First-principles data

formula	system	functional	remark	classical capture barrier from the configuration-coordinate curves (hole capture at charge 0) [eV]	Marcus capture barrier (hole capture at charge 0) [eV]
beta-Ga₂O₃	Rh-on-Ga substitution, 6-fold O-coordinated Ga site, mean distance 2.00 Å, total magnetic moment 1 μB for q = +1 and 0 μB for q = 0	DD-r2SCAN	the host also self-traps holes; such barriers missed their lab check, and real ones can be far lower	0.58	0.51